Zn2SnO4 (P4122) with In/(In+Zn) = 3.12% (7.7×10²⁰ cm⁻³), periodic array of neutral dopants, site beside 6 O, at the undoped r2SCAN lattice, site symmetry 2, no spin-orbit coupling; DFT-r2SCAN (remark: not checked against measurements; another form is close in energy, and other methods may prefer it); EF relative to the CB edge (undoped host, equal number of excess electrons, jellium countercharge): 0.969 eV
elemental silicon, substitutional carbon adjacent to substitutional carbon (C_Si–C_Si), net spin 0 μB at charge 0 and 1 μB at charge -1; DFT-HSE06 (remark: the spin is unsure; may be a broken-symmetry spin state; the pair isn't bound at some charges; such energies were too low in their lab check); vertical PL energy, conduction band electron captured by the defect at q = 0: 0.51 eV; vertical photoionization energy for electron emission from charge state -1: 0.68 eV; photon energy of vertical emission on hole capture at charge -1, if radiative: 0.46 eV; Franck-Condon photoionization energy for hole release from charge 0: 0.63 eV
reaction Hf(CH3O)(MeCp)2* → Hf(CH3O)(MeCp)* + (MeCp)* on Hf/N-terminated HfN(100); rev-vdW-DF2 (remark: this method puts whole depositions too far uphill); reaction energy for separately adsorbed reactants and products: -0.50 eV
gallium monoarsenide (F-43m, #216), Cu interstitial at the Ga core of the perfect 60° dislocation, Burgers vector 1/2⟨110⟩, line along ⟨110⟩, glide plane (111), core structure: glide set, with a 5/7 ring and a single period, one defect per 16.0 Å of line; HSE06 on r2SCAN geometries (remark: the same calculation in r2SCAN missed its lab check in Si; includes the potential of a charged line, which depends on the cell); defect–dislocation binding energy at EF = EV + 0.17 eV, positive for attraction: 0.21 eV; defect–dislocation binding energy at EF = EV + 1.08 eV, positive for attraction: 1.19 eV
thermally driven rhodium ALD on (211)-oriented Rh with (η5-C5H4Et)Rh(1,5-cod) in the first half-cycle and HCOOH in the second, doses: 10 Pa for 2 s then 100 Pa for 10 s, with 5 s purges, cod: 1,5-cyclooctadiene; a mean-field microkinetic model on RPBE//rev-vdW-DF2 (worse than guessing on published processes) (remark: this model missed its lab check; every site acts as a step edge in the model; the precursor already loosens a ligand as it lands; the model has no sink for the precursor's carbon, so any that stays limits growth; no growth of Rh; that may be false, as this functional puts deposition too far uphill); net Rh loading per cycle at T = 100 °C: 0.00 atoms/nm²; net Rh loading per cycle at T = 200 °C: 0.00 atoms/nm²; net Rh loading per cycle at T = 300 °C: 0.00 atoms/nm²; net Rh loading per cycle at T = 400 °C: 0.00 atoms/nm²
orthorhombic (Pca2_1) Hf0.5Zr0.5O2(001) ferroelectric capacitor with O-terminated IrO2(100) electrodes at zero bias, 8 cation planes thick, ordered alloy, rutile IrO2 strained to fit the film, abrupt single-domain model, polarization counted from cubic fluorite, with 1/2 O removed for each outermost cation at its top interface, polarized away from the top interface; HSE06 band edges on the r2SCAN+rVV10 line-up (remark: this method missed its lab check); Schottky barrier for electrons ΦBn (P away from the contact): 2.83 eV; Schottky barrier for electrons ΦBn (P toward the contact): 1.87 eV; hole Schottky barrier height with polarization pointing away from the interface: 2.92 eV; Schottky barrier for holes ΦBp (P toward the contact): 3.87 eV
o-hafnium(IV) oxide (Pca21, #29), silicon-on-hafnium substitution adjacent to a magnesium-on-hafnium substitution (Si_Hf–Mg_Hf), charge -1, spin 1/2, about C1 symmetry, nucleus: Hf with 7 O at 2.09 to 2.22 Å, 3.58 Å from the atom with the most spin; DFT-HSE06 (remark: this charge is never the stable one; the electron may be partly the host's own); spin-up minus spin-down electron count in the atom's Voronoi cell: 0.000 electrons
Ti2AlC (P63/mmc), Sn on C's site; optB86b-vdW on r2SCAN geometries (remark: not checked against measurements); Sn impurity formation energy, referenced to bulk Sn and diamond: 7.06 eV
amorphous Si3N4 at surface coverages of 4.3 nm⁻² for NH2 and 4.3 nm⁻² for NH, band of the symmetric N-H stretch of weakly hydrogen-bonded NH2 bonded to Si (mixed with the symmetric N-H stretch of weakly hydrogen-bonded NH2 bonded to Hf and Si; one mode per cell) at the reacting site after the step N-H* + HfCl4 → N-HfCl3* + HCl, 1.2 nm² cell; rev-vdW-DF2 (remark: such values missed their lab check in r2SCAN+rVV10; one small patch, and a learned potential made the glass; the product may have lower forms); band position (harmonic approximation): 3325 cm^-1
theta-Al2O3 (C2/m), vacancy of O next to a vacancy of O, charge +1, spin 1/2, on the O site with 3 Al at a mean 1.83 Å and the O site with 3 Al at a mean 1.79 Å, about C1 symmetry, nucleus: Al with 5 O at 1.84 to 1.98 Å, 3.32 Å from the atom with the most spin; r2SCAN on HSE06 geometries (remark: this charge is never the stable one; the isotropic part lacks core polarization); isotropic component of the aluminum-27 hyperfine interaction: 79.9 MHz; ²⁷Al anisotropic hyperfine constant b (A∥ = a + 2b): 7.52 MHz
amorphous indium gallium oxide with an atomic In:Ga ratio of 2:1, O atom (neighbours Ga at 1.89 Å (which has 5 O), In at 2.11 Å (5 O), In at 2.27 Å (6 O), In at 2.40 Å (6 O)), defect-free, quenched sample 8, 1 eV broadening, energy scale calibrated to ZnO's measured peak; r2SCAN with a full core hole (remark: not checked against measurements; a learned potential made the glass); maximum cross-section σ_max of the 1st of 3 O K-edge absorption peaks: 1.03 Mb; X-ray absorption cross-section σ at the 2nd of 3 O K-edge peaks: 0.77 Mb; O K-edge NEXAFS cross section at the 3rd of 3 maxima: 0.64 Mb
amorphous indium zinc oxide with an atomic In:Zn ratio of 1:3, O atom (bonded to 2 In and 2 Zn; 3.88 Å from the defect) at an O vacancy (charge +2; the missing O was bonded to 1 In and 3 Zn; nearest metals Zn at 2.1 Å, Zn at 2.1 Å, In at 2.5 Å, Zn at 2.8 Å and In at 3.3 Å); LAK on r2SCAN geometries (remark: such values missed their lab check; a learned potential made the glass); ¹⁷O quadrupolar coupling constant C_Q: 0.79 MHz
gaseous Rh(OH)3; r2SCAN-D4//ωB97X-D3(BJ); S–T gap (E_triplet − E_singlet): 35.2 kJ/mol
As dangling bond (backed by two Ga and one As) with O in place of the As near the interface of Al2O3 on As-terminated GaAs(001), 1.2 Å into the GaAs from interface 2, the lower As-terminated (001) face of GaAs against Al2O3; DFT-HSE06 (remark: one site in one model); net spin moment of the cell at charge 0: 0.00 Bohr magnetons; distance from the O atom to its nearest bonded neighbor, Al, in the 0 charge state: 1.704 Å; IAO atomic charge of O for the defect in charge state 0: -0.89 e
reaction Mo(N(CH3)2)4* → Mo(CH3NCH2)(N(CH3)2)3* + H* on Mo/Si-terminated tetragonal MoSi2(110); r2SCAN+rVV10//rev-vdW-DF2 (remark: this method puts whole depositions too far uphill); reaction energy for separately adsorbed reactants and products: 0.10 eV
H3PO4-mediated Si–O bond scission in the SiO2 model cluster SiF3-OSi(OH)3 in water, no further explicit waters, etchant at 1 mol/L, associative path; r2SCAN-D4/SMD//B3LYP-D4 (remark: this method missed its lab check); ΔG of the reactant complex vs. separated reactants (25 °C): 5.2 kJ/mol; relative Gibbs energy of TS1 (Si-O formation, 25 °C, separated reactants taken as zero): 15.5 kJ/mol; relative Gibbs energy of intermediate 1 (adduct, 25 °C, separated reactants = 0): 8.5 kJ/mol; relative free energy at 25 °C of the adduct formed as the second intermediate, with the sum of the isolated reactants set to zero: 44.3 kJ/mol; Gibbs energy ΔG of the Si–O bond-breaking transition state TS3 at 25 °C referenced to infinitely separated reactants: 54.9 kJ/mol; Gibbs free energy change from the separated reactants to the product complex at 25 °C: 30.8 kJ/mol